First-principles data

## Mg$_3$Pb$_3$S$_5$Se (P3m1)
PET-OMAD-S (machine-learned potential) results
bulk modulus: 62 GPa

## ZnIn$_2$GeO$_6$ (P$\bar{6}$m2)
MACE-MPA-0 (machine-learned potential) results
bulk modulus: 113 GPa